Sb vacancy in FeSbSe (P21/c) was studied in r2SCAN with HSE06 band edges (remark: further charges may be stable), where its number of unpaired electrons (q = +2) equals 3, its number of unpaired electrons (q = 0) equals 1 and its number of unpaired electrons (q = -2) equals 3.